Simulation summary

With RPBE//rev-vdW-DF2, we obtain for the reaction SiH3N(CH3)2* → N(CH3)2* + SiH3* on Si-terminated IrSi(011) (axes b < a < c) precovered with 7.6 Si per nm² (lateral cell area: 1.57 nm²) (remark: the clean surface's value is doubtful) a transition-state energy relative to that on the clean surface, both referenced to the gas phase of 0.54 eV.
With r2SCAN+rVV10//rev-vdW-DF2, we obtain for atomic Cl adsorbed on Co/Si-terminated CoSi(100) precovered with 3.2 Me-amd per nm² (1.56 nm² cell, Me-amd: N,N'-dimethylacetamidinate) (remark: the same calculation in rev-vdW-DF2 missed its lab check on clean surfaces; the layer rearranges into a lower form than its reference; the slab's lower magnetic state isn't used) an adsorption energy E_ads (negative = bound) of -3.76 eV.
With r2SCAN, we obtain for a Zn atom (bonded to 4 O and 1 H; to 5 O without the defect; 1.92 Å from the defect) at an O vacancy holding one H (charge +1; as H on metal; the missing O was bonded to 2 Ga and 1 Zn; nearest metals Ga at 1.7 Å, Zn at 2.0 Å, Ga at 2.5 Å, Zn at 2.9 Å and Ga at 3.1 Å) in a-Ga-Zn-O (cation ratio Ga:Zn = 2:1) (remark: not checked against measurements; a learned potential made the glass; includes a lasting rearrangement of the glass; without the cell's charged background, about 0.2 eV higher per unit of positive charge; with the core hole its sign may differ) an initial-state Zn 1s core-level binding energy shift relative to the Zn average in the defect-free film of 0.54 eV and an initial-state Zn 1s core-level binding energy shift relative to the same atom in the defect-free structure of 0.35 eV.
With a mean-field microkinetic model on rev-vdW-DF2 (worse than guessing on published processes), we obtain for Pt thermal ALD on Pt(111) with Pt(CH3)2(CO)2 as the precursor and (CH3)2NNH2 as the co-reactant (doses: 10 Pa for 2 s then 100 Pa for 10 s, with 5 s purges) (remark: this model missed its lab check; the model has no sink for the precursor's carbon, so any that stays limits growth; saturation is unsure, as dense layers rebuild the surface; self-limited growth, with solid C favoured) a net Pt growth per cycle at 300 °C of 3.1 atoms/nm² and a net Pt growth per cycle at 400 °C of 5.1 atoms/nm².